Calculated properties

HCHO* → CH2* + O* on Mo(110) already carrying 6.2 × 10¹⁴ I adatoms/cm², 1.12 nm² cell by harmonic transition-state theory on RPBE//rev-vdW-DF2 (remark: any barrier to entering the layer is left out) => decadic logarithm of the reactive sticking coefficient at 300 °C in the absence of blocking by the layer -5.2
reaction Ru(cymene)(chd)* → Ru(cyclo[C(C(CH3)2)CHCHC(CH3)CHCH])(chd)* + H* on Ru(0001) precovered with 7.5 O per nm², 1.59 nm² cell, chd: 1,3-cyclohexadiene, cymene: p-cymene by harmonic transition-state theory on RPBE//rev-vdW-DF2 (remark: any barrier to entering the layer is left out; may be too fast, as any rise to the separated fragments isn't counted) => decadic logarithm of the reactive sticking coefficient at 300 °C in the absence of blocking by the layer -16.8
the reaction HCOOH* → HCOO* + H* on Ir(211) precovered with 1.6 acac per nm², 1.82 nm² cell, acac: acetylacetonate by harmonic transition-state theory on optB88-vdW//rev-vdW-DF2 (remark: the same calculation in rev-vdW-DF2 missed its lab check on clean surfaces' barriers; the layer has a lower arrangement that the search missed; counts from the reactant's rearranged layer; the top may be too high, as its layer is in a higher form than the reactant's; the search may have missed a lower arrangement of the layer; any barrier to entering the layer is left out) => decadic logarithm of the reactive sticking coefficient at 300 °C in the absence of blocking by the layer 0.0